DFT results

Q: What does DFT (PBEsol) give for the point defect Ag$_{Ca}$ in calcium zinc fluoride CaZnF$_{4}$ (Cmmm, orthorhombic) (1/4 substitution)?
A: The substitution energy is 8.66 eV.

Q: What does rVV10 give for Zn substituting for Ga (site 4 of 4) in Ga4Te3S (P1) (1 in 16)?
A: The substitution energy is 0.42 eV.